First-principles data

ZrV3O9 in Cc by r²SCAN+U (remark: the magnetic order is undecided) → net magnetic moment μ 0.1 Bohr magnetons per atom
W2As3 in C2/m by DFT (r2SCAN) → net magnetic moment μ 0.0 Bohr magnetons per atom
Ir6Sc2C in Fm-3m by DFT (r2SCAN) → net magnetic moment μ 0.0 Bohr magnetons per atom
TlY4S3 in P63/mmc by DFT (r2SCAN) → net magnetic moment μ 0.0 Bohr magnetons per atom
SnZnZr6 in Pm-3 by DFT (r2SCAN) → net magnetic moment μ 0.0 Bohr magnetons per atom
Al5Ni2Nd3 in P4/mbm by r²SCAN+rVV10 (remark: 4f moments left out) → net magnetic moment μ 0.0 Bohr magnetons per atom
Ga2AgLiSe4 in I-4 by r²SCAN+rVV10 → net magnetic moment μ 0.0 Bohr magnetons per atom
Mg3SrSi4O12 in C2 by DFT (r2SCAN) → net magnetic moment μ 0.0 Bohr magnetons per atom
ordered FeGa0.5Al0.5 in Pmmm by DFT (r2SCAN) → net magnetic moment μ 0.0 Bohr magnetons per atom
MnSc6Sb2 in P-62m by DFT (r2SCAN) → net magnetic moment μ 0.1 Bohr magnetons per atom
BCl3 in P63/m by HSE06+D3 → net magnetic moment μ 0.0 Bohr magnetons per atom
YTlTe4 in P4/nbm by r²SCAN+rVV10 → net magnetic moment μ 0.0 Bohr magnetons per atom
Li2Mo3S4 in P1 by r²SCAN+rVV10 → net magnetic moment μ 0.0 Bohr magnetons per atom
TiCoBi in F-43m by DFT (r2SCAN) → net magnetic moment μ 0.0 Bohr magnetons per atom
Nb2Ca2O7 in Cmcm by DFT (r2SCAN) → net magnetic moment μ 0.0 Bohr magnetons per atom
CoMnSi2 in P2_1 by DFT (r2SCAN) → net magnetic moment μ 0.5 Bohr magnetons per atom